DFT results

We ran TPSS on Al₄Ga₂PAs₂Sb₃ [Pm] (remark: doubtful: it includes the strain energy of another functional's geometry) and found that its energy relative to the composition-weighted average of Ga₆PAs₂Sb₃ and Al₆PAs₂Sb₃ in their Pm forms is 8.602 meV atom⁻¹.